Calculated properties

monoclinic HfO2 (P21/c), La on Hf's site next to W on Hf's site, charge -1, spin 1, about C1 symmetry, nucleus: Hf with 7 O at 2.05 to 2.26 Å, 3.4 Å from the atom with the most spin; HSE06 (remark: hardly checked against measurements for such a metal; the isotropic part lacks core polarization); isotropic component of the ¹⁷⁷Hf hyperfine tensor 6.67 MHz; ¹⁷⁷Hf anisotropic hyperfine parameter b (A∥ = a + 2b) -0.21 MHz